Computed values

Within DFT (r2SCAN), PtNi$_{2}$CoSc$_{4}$ (R$\bar{3}$m) is found to have a shear modulus μ of 58.0 GPa, a Young's modulus (Y) of 149 GPa, a Poisson's coefficient ν of 0.29, a mass per unit volume of 7.05 g/cm³, a K of 117 GPa and a universal anisotropy factor A$_{U}$ of 0.02.